Calculated properties

Within r²SCAN+U, Sr6CoRu2O12 (C2/m) is found to have a mean Bader atomic volume of strontium of 16.5 Å^3, a mean Bader atomic volume of cobalt of 8.1 Å^3, a mean Bader atomic volume of ruthenium of 9.5 Å^3 and a mean Bader atomic volume of oxygen of 13.6 Å^3. Within DFT-r2SCAN, praseodymium calcium oxyborate (Ca4PrO(BO3)3) (Cm) is found to have a D_calc of 3.55 g cm⁻³. Within DFT-r2SCAN, Nb4VIr5 (P4/mmm) is found to have a main component Vzz of the EFG tensor at V of 1.88 ×10²¹ V/m², an asymmetry parameter of the electric field gradient at V of 0.56, a magnitude of e²qQ/h at the V site of 2.37 MHz and a highest nuclear quadrupole resonance frequency of vanadium of 0.490 MHz. Within r²SCAN+U, Zn3Mn3O8 (C2/m) is found to have a band-gap shift per unit pressure of -0.7 meV/GPa, a computed band-gap deformation potential dE_g/d ln V of 0.13 eV, a computed hydrostatic deformation potential of the lowest direct gap (dE/d ln V) of 0.73 eV, a d ln M/d ln V of 0.29 and a modulus of hydrostatic compression of 177 GPa. TbMg2 (P63/mmc) was studied in DFT-r2SCAN, where its avg. Bader charge (Tb) equals 0.86 e. Tl2SbCl5 (C2) was studied in r²SCAN+rVV10 shifted to the HSE06 gap, where its static index of refraction (electronic only) equals 1.98, its ε∞ equals 3.92, its refractive index at a wavelength of 589 nm equals 2.07, its Δn(λ → ∞) equals 0.092, its optical anisotropy Δn (589 nm) equals 0.082 and its νd equals 13. Within DFT-r2SCAN, CaMg2Cu2Si2 (R-3m) is found to have a Fermi-level density of states of 0.21 per eV per atom. Within r²SCAN+SOC, LiHg2IO6 (R-3) is found to have a SOC-induced valence-band spin splitting of 0.00 meV, a valence-band spin-splitting constant of 0.00 eV Å, a conduction band spin-splitting energy of 0.00 meV and a conduction-band spin-splitting coefficient α of 0.00 eV Å. Li2AgTiF8 (Cmmm) was studied in DFT-r2SCAN, where its heat of formation equals -2.9 eV per atom. Within r²SCAN+rVV10, CsKHI3 (Cmcm) is found to have a mean Bader atomic volume of cesium of 41.3 Å^3, a mean Bader atomic volume of potassium of 23.3 Å^3, a mean Bader atomic volume of hydrogen of 5.6 Å^3 and a mean Bader atomic volume of iodine of 61.1 Å^3. Within r²SCAN+U, Tl2SrUF8 (Pmmm) is found to have an avg. Bader charge (Tl) of 0.88 e, an avg. Bader charge (Sr) of 1.74 e, an avg. Bader charge (U) of 2.89 e and an avg. Bader charge (F) of -0.80 e. Within DFT-r2SCAN, CaMn2As2 (P-3m1) is found to have an average on-site plus induced spin moment μs per Mn of 4.64 Bohr magnetons.